Calculated properties

According to PBEsol, the (100) surface of CaZn2GaAl [I-4m2] (10.1 Å film) has a work function of 3.97 eV.
According to PBEsol+D3(BJ), a 2D slab of rhombohedral CdCl₂ (cadmium chloride) [R3̄m, rhombohedral] (3-layer slab) has an E_vac − E_VBM of 8.06 eV.
According to TASK, zinc at the magnesium position in hexagonal intermetallic MgYIn [P6̄2m, hexagonal] (16.7% Zn doping) has a DOS near EF (about ±0.4 eV) of 0.167 states/eV per atom.
According to PBEsol, the (010) orthorhombic Mg₃S₂Se surface [Immm, orthorhombic] (slab thickness = 7.9 Å) has a surface energy γ of 0.47 J/m2.
At the r2SCAN level, a 2D slab of ZrSnTe₂S₂ (remark: doubtful: the cell and its end members may not have kept one structure) shows a ΔE_mix vs. isostructural 2D ZrSnTe₄ and 2D ZrSnS₄ of 54.20 meV atom⁻¹.
At the HSE06 level, sodium at the bismuth position in hexagonal Bi₂Si₃O₉ [P6₃/m, hexagonal] (1 out of 4) shows a calculated largest spacing between adjacent energy levels near the Fermi level of 2.645 eV and a calculated energy of the lowest unoccupied state relative to the highest occupied state of 2.094 eV.
According to WC, a sheet of VPt3S2Se6 has a highest spin moment of any atom of 1.122 μ_B.
At the r2SCAN level, orthorhombic Mg₅Si₃ (magnesium silicide) [Fmmm, orthorhombic] shows a DOS near EF (about ±0.4 eV) of 0.296 states/eV per atom.
According to PBEsol, the (001) monoclinic intermetallic Hf₂Ta₃ surface [C2/m, monoclinic] (slab thickness = 11.6 Å) has a work function of 3.46 eV.
At the r2SCANh level, Be substituting for Mg (site 1 of 2) in Mg3Cd3Zn2S8 [P-4] (1 in 6) shows a calculated largest spacing between adjacent energy levels near the Fermi level of 3.265 eV and a calculated energy of the lowest unoccupied state relative to the highest occupied state of 3.265 eV.
According to PET-OMAD-S (machine-learned potential), the (0001) surface plane of trigonal Cu₂HfP₂ (copper hafnium phosphide) [P3̄m1, trigonal] (slab thickness = 12.1 Å) has a surface energy γ of 0.80 J/m2.
According to WC, a neutral missing silicon atom (site 4 of 4) in monoclinic Ti₄RuNi₃Si₄ (titanium ruthenium nickel silicide) [Pm, monoclinic] (vs. pure elements, 24 atoms/cell) (remark: doubtful: it includes the strain energy of another functional's geometry) has a defect formation energy of 3.92 eV.
At the HISS level, orthorhombic Ba₂TaAs₃ (barium tantalum arsenide) [Cmcm, orthorhombic] shows a calculated energy band gap of 0.00 eV.
At the HSE06 level, gold at the gallium position in hexagonal YGaO₃ [P6₃cm, hexagonal] (1 out of 6) shows a calculated largest spacing between adjacent energy levels near the Fermi level of 3.302 eV and a calculated energy of the lowest unoccupied state relative to the highest occupied state of 3.302 eV.
According to LDA, O substituting for C (site 2 of 8) in Hf3Ta4NbC8 [Cm] (1 in 24) (remark: doubtful: it includes the strain energy of another functional's geometry) has a substitution energy E_sub of -4.25 eV.
According to PBEsol, copper at the silver position in orthorhombic intermetallic SrAg₂Al₅ [Immm, orthorhombic] (1 out of 8) has a DOS near EF (about ±0.4 eV) of 0.292 states/eV per atom.
According to HSE06, rhombohedral CrTiSiN [R3m, rhombohedral] (remark: doubtful: it includes the strain energy of another functional's geometry) has a formation energy of -0.66 eV per atom.
According to r2SCAN, gallium at the germanium position in trigonal Y₃NiAl₃Ge₂ (yttrium nickel aluminum germanide) [P31m, trigonal] (1 out of 6) has a DOS near EF (about ±0.4 eV) of 0.415 states/eV per atom.
According to rev-vdW-DF2, Sc4Se3S3 [C2/m] has a direction-averaged hole mass mh (harmonic mean) of 0.453 m_0.
According to optPBE-vdW, the (112̄0) surface plane of rhombohedral Hf₃NbN₄ (hafnium niobium nitride) [R3̄m, rhombohedral] (slab thickness = 6.3 Å) has a DOS near EF (about ±0.2 eV) of 0.542 states/eV per atom.
At the PET-OMat-S (machine-learned potential) level, tetragonal InGaAl₈N₁₀ (indium gallium aluminum nitride) [P4/m, tetragonal] shows a bulk modulus K of 222 GPa.
According to optB88-vdW, hafnium at the titanium position in cubic intermetallic Ti₂WAl [Fm3̄m, cubic] (1 out of 16) (remark: doubtful: it includes the strain energy of another functional's geometry) has a substitution energy E_sub of 0.36 eV.
According to SCAN, palladium at the rhodium position in trigonal intermetallic Sr₆Rh₂Ag [P3̄1m, trigonal] (25% Pd doping) has a DOS near EF (about ±0.4 eV) of 0.544 states/eV per atom.
According to LDA, tetragonal intermetallic Rh₂NiAl₃ [P4/mmm, tetragonal] (remark: doubtful: it includes the strain energy of another functional's geometry) has a formation energy of -0.94 eV per atom.
According to r2SCAN, neutral vanadium on the indium site in rhombohedral Mg₂InVO₆ (magnesium indium vanadium oxide) [R3, rhombohedral] (vs. pure elements, 40 atoms/cell) has a defect formation energy of -2.56 eV.
According to PET-OMat-S (machine-learned potential), monoclinic intermetallic Pt₄Cu₃Al [C2/m, monoclinic] has a bulk modulus K of 189 GPa.
According to HISS, the (11-20) surface of Sc2Pd3Sn2 [R3m] (11.3 Å film) has a DOS near EF (about ±0.2 eV) of 0.483 states/eV per atom.
According to r2SCAN, the (112̄0) trigonal SrBeSbH surface [P3m1, trigonal] (slab thickness = 8.4 Å) has an E_vac − E_VBM of 4.45 eV.
According to HSE06, the (100) monoclinic Sc₅CO₅ surface [C2/m, monoclinic] (slab thickness = 4.7 Å) has a DOS near EF (about ±0.2 eV) of 0.168 states/eV per atom.
According to r2SCAN, a neutral Li vacancy in NaLiMnS2 [P1] (30-atom cell) (remark: doubtful) has a total spin magnetic moment of the cell of 0.415 μ_B and a highest spin moment of any atom of 4.266 μ_B.
At the r2SCAN+rVV10 level, tellurium at the magnesium position (4-fold site) in majindeite (Mg₂Mo₃O₈) (1 out of 4) (remark: doubtful: it includes the strain energy of another functional's geometry) shows a substitution energy E_sub of 8.37 eV.
At the r2SCAN level, neutral interstitial hydrogen in orthorhombic ordered Mg₀.₅Zn₀.₅O [Pmc2₁, orthorhombic] (cell size N_atoms = 32) shows a maximum host-atom displacement of 0.808 angstrom.